{"compound": "InGaZnO4 in a low-density amorphous state at 5.24 g/cm³", "system": "In atom (bonded to 6 O; 3.86 Å from the defect) at an O vacancy (charge +2; the missing O was bonded to 2 In, 1 Ga and 1 Zn; nearest metals Zn at 1.9 Å, Ga at 2.0 Å, In at 2.3 Å, In at 3.1 Å and In at 3.6 Å)", "method": "r2SCAN meta-GGA", "remark": "such values missed their lab check, which had only other elements; a learned potential made the glass; includes a lasting rearrangement of the glass", "¹¹⁵In C_Q [MHz]": -200, "quadrupolar asymmetry parameter η_Q": 0.88}
{"compound": "α-quartz SiO2", "space_group": "P3_221", "system": "F–N complex (F_i–N_O), charge +1, spin 1/2, about C1 symmetry, nucleus: O with 2 Si at 1.58 to 1.63 Å, 2.73 Å from the atom with the most spin", "method": "r²SCAN on HSE06 geometries", "C_Q(¹⁷O) [MHz]": -5.07, "Voronoi atomic spin population ρ [electrons]": 0.026}